* Sc3Ni2In4 (space group P-6, no. 174), Ga_In (11-fold site), 1/12 substitution: DFT-PBEsol density of states within about 0.4 eV of the Fermi level 0.425 states/eV per atom
* CoIn2, film with its surfaces parallel to the (101) planes, around 8 angstroms thick, outermost cobalt swapped out for iridium: DFT-r2SCAN spin polarisation near the Fermi level -17.81 %, largest spin moment on one atom 1.003 μB
* Pt3Si (001) surface (space group Pnma, no. 62), 5.5 Å thin film: DFT-HSE06 work function 5.22 eV
* Ti2Mo3Si4 (100) surface (space group P21/c, no. 14), 12.3 Å thin film: HSE12s+SOC theoretical band gap 0.00 eV
* Ti3Cu (space group Pm-3n, no. 223), B_i^0, simulation box of 32 atoms: DFT-r2SCAN density of states within about 0.4 eV of the Fermi level 1.038 states/eV per atom
* BaYIn2 (110) surface (space group P4/mmm, no. 123), 13.8 Å thin film: PET-OMat-S (machine-learned potential) surface energy 0.49 J/m²
* K2NbSnO6 (space group Fm-3m, no. 225), Vac_Sn^0, simulation box of 40 atoms: DFT-r2SCAN mean outward shift of the defect site's first shell of neighbours -0.375 Å, largest shift of a host atom 0.862 Å
* Ti2Ag (100) surface (space group I4/mmm, no. 139), 4.4 Å thin film: HSEsol theoretical band gap 0.00 eV
* 6R-TaS2 (space group R3m), I substituting for S (site 4 of 4), 1 in 16: r2SCAN+D3(BJ) lattice constant a 3.371 Å, lattice constant c 36.70 Å, mean distance from the doped site to its 3 nearest neighbours 2.864 Å, change in volume per atom 4.411 %
* Co2Ge3O8 (space group C2/m, no. 12), Sb_Ge (site 2 of 2), 1/6 substitution: r2SCAN+rVV10 net spin moment of the cell 11.09 μB, largest spin moment on one atom 2.500 μB
* Cu3PS4 (space group P-43m): SOGGA11 density of states within about 0.4 eV of the Fermi level 0.232 states/eV per atom
* RaCd2As2 (space group P-3m1): DFT-PBEsol theoretical gap between filled and empty levels 0.043 eV
* Hf2VTe6 (space group C2/m), sheet, 2 layers: r2SCAN+D3(BJ) work function 5.31 eV
* Ti4PtZn (space group P4/mmm, no. 123): DFT-PBEsol density of states within about 0.2 eV of the Fermi level 0.722 states/eV per atom, shear modulus (Hill average) 64.32 GPa, Young's modulus (Hill average) 168.0 GPa, elastic constant C11 207.5 GPa, elastic constant C12 120.5 GPa, elastic constant C13 122.0 GPa
* CsH2I (space group Pmmn), (010) surface, 11.1 Å film: DFT-PBEsol share of 589 nm light that the free film absorbs 0.000 %, share of 193 nm light that the free film absorbs 13.13 %
* LiCl2 (space group P-1): PBE0 theoretical widest gap near the Fermi level 4.934 eV, theoretical gap between filled and empty levels 4.934 eV
* La2CoAlO6 (11-20) surface (space group R-3, no. 148), 8.0 Å thin film: DFT-HSE06 electron affinity 3.77 eV
* Rb2VCl4Br2 (space group I4/mmm, no. 139), Ba_Rb, 1/8 substitution: DFT-PBEsol density of states within about 0.4 eV of the Fermi level 0.442 states/eV per atom, spin polarisation near the Fermi level 99.90 %, net spin moment of the cell 5 μB, largest spin moment on one atom 1.183 μB
* SrSe2 (space group C2/c, no. 15), P_Se, 1/16 substitution: BLYP net spin moment of the cell 1 μB, largest spin moment on one atom 0.438 μB
* Cd2ZnTe3 (space group Cc, no. 9), Cu_Cd (site 1 of 2), 1/12 substitution: DFT-r2SCAN lattice constant a 7.776 Å, lattice constant b 13.54 Å, lattice constant c 7.778 Å, mean distance from the doped site to its 4 nearest neighbours 2.603 Å, change in volume per atom -1.951 %
* Rh8Co (space group I4/mmm, no. 139): DFT-PBEsol (remark: not the ground state) elastic constant C13 199.5 GPa, elastic constant C33 438.2 GPa, elastic constant C44 202.2 GPa, largest spin moment on one atom 1.185 μB, Poisson's ratio (Hill average) 0.255, longitudinal speed of sound in a polycrystal 6.364 km/s
* CoPdAu2In (space group P3m1, no. 156), Co_Au^0 (8-fold site), simulation box of 30 atoms: HSE03 density of states within about 0.4 eV of the Fermi level 0.391 states/eV per atom, spin polarisation near the Fermi level -0.93 %, net spin moment of the cell 2.223 μB, largest spin moment on one atom 2.180 μB
* Y3Ga2Ge2 (space group C2/m, no. 12): HSEsol theoretical band gap 0.00 eV
* RhAuCuZn (110) surface (space group F-43m, no. 216), 8.5 Å thin film: r2SCAN+D3(BJ)+SOC work function 4.87 eV
* HfTiSi2O8 (space group Immm), (001) surface, 9.6 Å film: DFT (LDA) ionization potential 7.29 eV
* PtNiCu2 (space group I4/mmm): DFT-HSE06 (remark: doubtful: the cells may be in different spin or electronic states, so their differences needn't come from the stated change) density of states within about 0.4 eV of the Fermi level 0.496 states/eV per atom
* Cu2HgSiSeTe3 (010) surface (space group Cm, no. 8), 8.5 Å thin film: DFT-HSE06 (remark: doubtful: the cells may differ in a second way, such as a distortion that only some of them made, so their differences needn't come from the stated change) electron affinity 4.17 eV
* V4Mo5 (110) surface (space group I4/mmm, no. 139), 19.4 Å thin film: r2SCAN+SOC work function 4.66 eV
* TlHF2, film with its surfaces parallel to the (100) planes, thickness ≈ 9 Å, indices referred to the ordered cell: DFT-r2SCAN ionization potential 6.98 eV
* W3MoSe3Te5 (space group P3m1), Pt substituting for W (next to 6 Se), 1 in 9: PET-OMat-S (machine-learned potential) (remark: doubtful: it includes the strain energy of another functional's geometry) substitution energy 1.93 eV
* SnSeTe (010) surface (space group Pnma, no. 62), 8.0 Å thin film: WC theoretical smallest direct gap 0.510 eV
* Zn2HfO4 (010) surface (space group Pbam, no. 55), 14.4 Å thin film: DFT (LDA) (remark: doubtful: it includes the strain energy of another functional's geometry) surface energy 0.57 J/m²